{"formula": "individual N atom on the (0001) surface of Os", "xc": "r2SCAN+rVV10", "adatom–Os bond length (shortest) at the lowest-barrier diffusion transition state [Å]": 1.88, "height above the topmost atom of the clean surface at the saddle point of the lowest-barrier hop [Å]": 1.27, "q_Bader at the saddle point of the easiest hop [e]": -0.93, "size of the adatom's Hirshfeld spin moment at the activated state of the easiest hop [μ_B]": 0.00}